wurtzite ZnO with Sn on 4.17% of the cation sites and compensating vacancies on 4.17% of the cation sites, stress-free, one quasi-random Zn44Sn2O48 cell, uniform polarization reversal through the layered hexagonal structure by r²SCAN (remark: the same calculation in r2SCAN+rVV10 missed its lab check; real films switch at far lower fields) → intrinsic coercive field for forward switching, from the steepest slope of the energy path 10.9 MV/cm, intrinsic coercive field from the maximum slope of the switching path, backward 11.9 MV/cm
polar orthorhombic (Pca21) HfO2 with Y on 3.12% of the cation sites and H on 1.56% of the anion sites, stress-free, one quasi-random Hf31YO63H cell, uniform polarization reversal through the tetragonal structure by LDA (remark: the same calculation in r2SCAN+rVV10 missed its lab check; real films switch at far lower fields) → intrinsic coercive field for forward switching, from the steepest slope of the energy path 16.9 MV/cm, intrinsic coercive field from the maximum slope of the switching path, backward 17.1 MV/cm
Mg and Ti co-doped wurtzite AlN (16.7% and 16.7% of cation sites, respectively), (0001) thin film, in-plane biaxial strain +3%, one Al32Mg8Ti8N48 quasirandom supercell, homogeneous ferroelectric switching along the path through the planar h-BN-like configuration by PBEsol (remark: the same calculation in r2SCAN+rVV10 missed its lab check; real films switch at far lower fields) → intrinsic coercive field for forward switching, from the steepest slope of the energy path 6.9 MV/cm, intrinsic coercive field from the maximum slope of the switching path, backward 6.6 MV/cm
polar orthorhombic (Pca21) HfO2 with Mg on 6.25% of the cation sites and compensating vacancies on 3.12% of the O sites, (111) film at +2% biaxial strain, one quasi-random Hf30Mg2O62 cell, uniform polarization reversal with the polar and spacer layers swapping roles by PBEsol (remark: the same calculation in r2SCAN+rVV10 missed its lab check; another path to the same state is lower; real films switch at far lower fields) → intrinsic coercive field for forward switching, from the steepest slope of the energy path 15.9 MV/cm, intrinsic coercive field from the maximum slope of the switching path, backward 10.7 MV/cm
wurtzite ZnS with Mg on 8.33% of the cation sites, stress-free, one quasi-random Zn44Mg4S48 cell, uniform polarization reversal through the layered hexagonal structure by r2SCAN+rVV10 (remark: this method missed its lab check; real films switch at far lower fields) → intrinsic coercive field for forward switching, from the steepest slope of the energy path 33.2 MV/cm, intrinsic coercive field from the maximum slope of the switching path, backward 33.8 MV/cm
Pca2₁ HfO2 with La on 3.12% and V on 3.12% of the cation sites, zero pressure, single Hf30LaVO64 SQS realization, uniform (no nucleation or domain walls) switching via Pbcm with through-plane O displacement past the cations by r²SCAN (remark: the same calculation in r2SCAN+rVV10 missed its lab check; real films switch at far lower fields) → intrinsic coercive field for forward switching, from the steepest slope of the energy path 17.1 MV/cm, intrinsic coercive field from the maximum slope of the switching path, backward 15.8 MV/cm
ZrO2 in the polar orthorhombic Pca2_1 structure with Al replacing 6.25% and Si replacing 3.12% of the cations, charge-balanced by vacancies on 1.56% of the O sites, zero pressure, single Zr29Al2SiO63 SQS realization, uniform (no nucleation or domain walls) switching via Pbcm with through-plane O displacement past the cations by PBEsol (remark: the same calculation in r2SCAN+rVV10 missed its lab check; the polar phase is strongly distorted; real films switch at far lower fields) → intrinsic coercive field for forward switching, from the steepest slope of the energy path 14.2 MV/cm, intrinsic coercive field from the maximum slope of the switching path, backward 29.2 MV/cm